defect chalcopyrite cobalt thiogallate (↑↑ spin arrangement) was studied in PBEsol+SOC, where its magnetic moment per atom equals 0.4 μB/atom.
Within r2SCAN, Ru2Cu7Al3 in I-4m2 (+1% biaxial strain in the (001) plane) is found to have a magnetic moment per atom of 0.1 μB/atom.
Ga1 Mn2 Ru1 in P4/mmm, No. 123 (P = 8 GPa) was studied in LDA, where its magnetic moment per atom equals 0.0 μB/atom. As measured, Ga1 Mn2 Ru1 (C1b, F-43m) has a saturation moment per atom of 0.1 μB (cubic film).
Ni1 Pt1 in Pmmn, No. 59 was studied in WC, where its magnetic moment per atom equals 0.5 μB/atom. As measured, Ni1 Pt1 (disordered, Fm-3m) has a saturation moment per atom of 0.25 μB (disordered, vibrating sample magnetometer).